Formula	Space group	Theory	Result
InPt2Y2	P4/mbm	r²SCAN	Fermi-level DOS including spin-orbit effects 0.64 per eV per atom
PtPdSr4	I41/amd	r²SCAN	elastic stiffness constant C11 79.2 GPa; elastic stiffness constant C12 10.3 GPa; elastic stiffness constant C13 10.2 GPa; elastic stiffness constant C33 79.6 GPa; elastic stiffness constant C44 5.6 GPa; elastic stiffness constant C66 5.5 GPa